TaB2 [P6/mmm], Cl trapped at a vacancy of B, Cl next to 1 B by r2SCAN meta-GGA (remark: the real crystal is probably full of vacancies, unlike this ideal one) -> Bader charge on Cl -1.03 e, V_Bader(Cl) 13.3 Å³
p(2×2)-O/Ir(111) (0.25 ML, fcc hollow), F atom (bonded to Ta, and to Ir of the surface; one of 2 alike) of intact adsorbed TaF5, adsorbate coverage of 0.98 per nm² by PBEsol ΔSCF on r2SCAN+rVV10 geometries (remark: its lab check passed, but had no case like this; a bond of the surface opens) -> F 1s binding energy (referenced to the Fermi level, calibrated to one measured line) 683.69 eV
amorphous gallium zinc oxide with an atomic Ga:Zn ratio of 5:1, O atom (bonded to 3 Ga at 1.85 to 1.91 Å) (the lower in coupling of 2 such), melt-quench model no. 5, without defects by r2SCAN with semicore states (remark: such values missed their lab check; a learned potential made the glass) -> ¹⁷O quadrupole coupling constant (C_Q) 5.72 MHz
amorphous gallium zinc oxide with an atomic Ga:Zn ratio of 1:1, O atom (bonded to 2 Ga and 1 Zn; 3.04 Å from the defect) at an O vacancy (charge 0; the missing O was bonded to 1 Ga and 2 Zn; nearest metals Ga at 1.5 Å, Zn at 1.6 Å, Zn at 1.8 Å, Zn at 2.9 Å and Zn at 3.8 Å) by r2SCAN meta-GGA (remark: such values missed their lab check; a learned potential made the glass) -> ¹⁷O quadrupole coupling constant (C_Q) 4.93 MHz, electric-field-gradient (EFG) asymmetry η 0.64